RPBE//r2SCAN+rVV10 run on (101) surface of α-cristobalite SiO2 with 4.9 Q³ silanols per nm², reaction O-H* + POCl3 → O-POCl2* + HCl (first ligand exchange), cell area 1.63 nm² (remark: not checked against measurements) finished: ΔE_ads of the pre-reaction complex (negative when bound) = -0.03 eV, reaction energy with reactants and products at infinite separation = -0.35 eV, ΔE (separated reactants → adsorbed products, before desorption) = -0.29 eV, ΔE_des (gaseous product) = -0.06 eV
ωB97M-V//r2SCAN+rVV10 run on F/NH-terminated β-Si3N4(0001) (6.0 F/nm², 6.0 NH/nm²), ligand transfer F* + Ga(NMe2)3 → NMe2* + GaF(NMe2)2, which hands NMe2 to a top Si atom (originally bonded to 3 N and 1 F), 1.50 nm² supercell (remark: not checked against measurements) finished: ΔE_ads before reaction (negative if bound) = -0.76 eV, ΔE (separated reactants → separated products) = 0.16 eV, reaction energy before product desorption, relative to the separated reactants = -0.44 eV, E_des(product) = 0.60 eV
r2SCAN+rVV10 run on H-covered Ge(110), reaction CH3(g) + H* → CH4(g) (abstraction by a radical) at a surface Ge atom, 1.36 nm² cell (remark: not checked against measurements) finished: adsorption energy of the reactant before it reacts (negative values mean binding) = -0.10 eV, energy of the separated products relative to the separated reactants = -1.51 eV, reaction energy ΔE, separated reactants → adsorbed products (before desorption) = -1.59 eV, energy required to desorb the gaseous product = 0.08 eV